{"formula": "hydroxylated monoclinic HfO2(-111), with 2.3 terminal OH and 2.3 bridging OH per nm²", "case": "band of the antisymmetric Si-C stretch of CH3 bonded to Si (mixed with the rock of CH3 bonded to Si; 2 modes per cell) at the reacting site after the step O-H* + SiMe3Cl → O-SiMe3* + HCl, 1.3 nm² cell", "xc": "GGA-PBEsol", "remark": "the product may have lower forms", "average interatomic distance in the bonds that stretch [Å]": 1.874}
{"formula": "2×1-reconstructed (100) face of silicon with one hydrogen atom chemisorbed on every dimer atom", "case": "band of the C-C stretch of CH2 bonded to C and Si (mixed with the C-C stretch of CH3 bonded to C; rock of CH3 bonded to C; the lower in wavenumber of 2 such; one mode per cell) at the reacting site after the step Si-H* + Si(nPr)Cl3 → Si-Si(nPr)Cl2* + HCl, 1.2 nm² cell", "xc": "GGA-PBEsol", "remark": "the product may have lower forms", "average interatomic distance in the bonds that stretch [Å]": 1.527}
{"formula": "NH₂/H-terminated GaN(101̄0) (one NH₂ on each surface Ga, one H on each surface N)", "case": "band of the N-H stretch of weakly hydrogen-bonded NH bonded to Ga and Si (one mode per cell) at the reacting site after the step N-H* + SiMe3(NMe2) → N-SiMe3* + HNMe2, 1.0 nm² cell", "xc": "r2SCAN+rVV10", "remark": "the product may have lower forms", "average interatomic distance in the bonds that stretch [Å]": 1.021, "Cartesian spring constant between the bonded atoms along the internuclear axis [eV/Å²]": 38.9, "d(H···N) [Å]": 2.38}
{"formula": "pristine Al(111) slab", "case": "band of the antisymmetric Ru-C stretch of CH bonded to two C and Ru (mixed with the skeletal bend at CH bonded to two C and Ru; 2 modes per cell) at the reacting site after the step RuCp2 → Ru(C5H5)* + C5H5*, 1.1 nm² cell", "xc": "rev-vdW-DF2", "remark": "the product may have lower forms", "average interatomic distance in the bonds that stretch [Å]": 2.262}
{"formula": "α-cristobalite SiO2(101) with 4.9 single silanols per nm²", "case": "band of the O-H stretch of OH bonded to Si (one mode per cell) at the reacting site before the step O-SiMe3* + GaMe3 → O-GaMe2* + SiMe4 (earlier: SiMe3(NMe2) binds at O-H and loses NMe2 as HNMe2), 1.6 nm² cell", "xc": "r2SCAN+rVV10", "average interatomic distance in the bonds that stretch [Å]": 0.963, "Cartesian spring constant between the bonded atoms along the internuclear axis [eV/Å²]": 48.9}
{"formula": "hydroxylated alpha-Al₂O₃ (0001) carrying 15.3 × 10¹⁴ bridging OH/cm²", "case": "band of the O-H stretch of hydrogen-bonded OH bonded to two Al (the higher in wavenumber of 2 such; one mode per cell) at the reacting site before the step O-H* + O-HfCl3* → (O)2HfCl2* + HCl (earlier: HfCl4 binds at O-H and loses Cl as HCl), 1.4 nm² cell", "xc": "rev-vdW-DF2", "average interatomic distance in the bonds that stretch [Å]": 0.976}
{"formula": "β-phase Si₃N₄ (0001) surface with areal densities of 6.0 NH₂/nm² and 6.0 NH/nm²", "case": "band of the antisymmetric Si-N stretch of N bonded to Hf and two Si (one mode per cell) at the reacting site after the step N-H* + HfCl4 → N-HfCl3* + HCl, 1.5 nm² cell", "xc": "rev-vdW-DF2", "remark": "the product may have lower forms", "average interatomic distance in the bonds that stretch [Å]": 1.714}
{"formula": "Ge(100)-(2×1), with one OH and one H on each dimer, and every OH on the same side of the row", "case": "band of the Ge-O stretch of OH bonded to Ge (4 modes per cell) at the reacting site before the step O-H* + HfCl4 → O-HfCl3* + HCl, 1.3 nm² cell", "xc": "GGA-PBEsol", "average interatomic distance in the bonds that stretch [Å]": 1.818}
{"formula": "OH/H-terminated AlN(101̄0) (one OH on each surface Al, one H on each surface N)", "case": "band of the Al-O stretch of OH bonded to Al (2 modes per cell) at the reacting site after the step O-H* + HfCl4 → O-HfCl3* + HCl, 0.9 nm² cell", "xc": "HSE06-D3(BJ)", "remark": "the product may have lower forms", "average interatomic distance in the bonds that stretch [Å]": 1.719}
{"formula": "amorphous InGaZnO₄ surface carrying 6.9 × 10¹⁴ OH/cm²", "case": "band of the O-H stretch of OH bonded to Ga and In (one mode per cell) at the reacting site before the step O-H* + Si(OEt)4 → O-Si(OEt)3* + EtOH, 1.2 nm² cell", "xc": "GGA-PBEsol", "remark": "one small patch, and a learned potential made the glass", "average interatomic distance in the bonds that stretch [Å]": 0.975}
{"formula": "pristine Mo(110) slab", "case": "band of the Si-H stretch of SiH bonded to three Mo (one mode per cell) at the reacting site before the step Cl* + SiH3* → SiH3Cl (earlier: SiH3Cl dissociates at its bond to Cl), 1.1 nm² cell", "xc": "r2SCAN+rVV10", "average interatomic distance in the bonds that stretch [Å]": 1.485, "Cartesian spring constant between the bonded atoms along the internuclear axis [eV/Å²]": 16.7}
{"formula": "pristine Ir(111) slab", "case": "band of the C-O stretch of CO bonded to Co and Ir (one mode per cell) at the reacting site after the step CoCp(CO)2 → Co(C5H5)(CO)* + CO*, 1.0 nm² cell", "xc": "rev-vdW-DF2", "remark": "the product may have lower forms", "average interatomic distance in the bonds that stretch [Å]": 1.186}
{"formula": "TiN(111):O (full layer at next-N sites) with H on 1 in 3 O", "case": "band of the antisymmetric Ti-O stretch of O bonded to Si and three Ti (2 modes per cell) at the reacting site after the step O-H* + SiMe3(NMe2) → O-SiMe3* + HNMe2, 0.9 nm² cell", "xc": "r2SCAN+rVV10", "remark": "an idealized termination; the product may have lower forms", "average interatomic distance in the bonds that stretch [Å]": 2.167, "Cartesian spring constant between the bonded atoms along the internuclear axis [eV/Å²]": 1.5}
{"formula": "OH/H-terminated GaAs(110) (one OH on each surface Ga, one H on each surface As)", "case": "band of the antisymmetric Si-C stretch of CH3 bonded to Si (mixed with the rock of CH3 bonded to Si; 2 modes per cell) at the reacting site after the step O-H* + SiMe3(NMe2) → O-SiMe3* + HNMe2, 1.4 nm² cell", "xc": "GGA-PBEsol", "remark": "the product may have lower forms", "average interatomic distance in the bonds that stretch [Å]": 1.873}
{"formula": "bare MgO(100)", "case": "band of the C-H stretch of CH3 bonded to N (the 3rd highest in wavenumber of 3 such; 2 modes per cell) at the reacting site after the step SiMe3(NMe2) → SiMe3* + NMe2*, 1.4 nm² cell", "xc": "r2SCAN+rVV10", "remark": "the product may have lower forms", "average interatomic distance in the bonds that stretch [Å]": 1.126, "Cartesian spring constant between the bonded atoms along the internuclear axis [eV/Å²]": 20.9}
{"formula": "pristine Rh(111) slab", "case": "band of the symmetric Rh-F stretch of F bonded to three Rh (one mode per cell) at the reacting site before the step F* + H* → HF (earlier: HF dissociates at a bond to H), 1.0 nm² cell", "xc": "rev-vdW-DF2", "average interatomic distance in the bonds that stretch [Å]": 2.243}